Computed values

compound; symmetry; case; theory; remark; gallium-69 contact hyperfine constant [MHz]; axial hyperfine coupling constant b of ⁶⁹Ga (with A∥ = a + 2b) [MHz]
β-Ga₂O₃; C2/m, monoclinic; Ga monovacancy (VGa), charge +1, spin 1, on the Ga site with 4 O at a mean 1.84 Å, about C1 symmetry, nucleus: Ga with 6 O at 1.91 to 2.17 Å, 8.55 Å from the atom with the most spin; HSE06; "a lower, rearranged state exists; the state is in doubt; the isotropic part lacks core polarization"; -10.7; 0.66
wurtzite GaN; P63mc; Ge on Ga's site next to Mn on Ga's site, charge +1, spin 2, about C1 symmetry, nucleus: Ga with 4 N at 1.93 to 1.97 Å, 3.18 Å from the atom with the most spin; PBEsol on HSE06 geometries; the isotropic part lacks core polarization; 21.8; 1.47